One Ar atom in glassy Si4O5N2 (at one cell's bottleneck, in a ring of 8 Si, 4 N and 4 O atoms, centred 1.83 Å from the nearest atom of the undisturbed glass, closest contact Ar to O 2.45 Å, at the transition state) was studied in r²SCAN+rVV10 (remark: a learned potential made the glass), where its q_Bader(Ar) equals -0.01 e, its maximum atomic displacement of the glass equals 0.73 angstrom and its glass strain energy equals 1.53 eV.
Within r²SCAN+rVV10, one Ar atom in Si22C22O33H66 supercell representing low-k OSG (SiCOH) with one terminal methyl per Si (at one cell's bottleneck, centred 1.81 Å from the nearest atom of the undisturbed glass, closest contact Ar to H 2.67 Å, at the transition state) (remark: the glass is a bond-switching model; the top is approximate, as no saddle converged) is found to have a q_Bader(Ar) of -0.01 e, a maximum atomic displacement of the glass of 1.76 angstrom and a glass strain energy of 0.31 eV.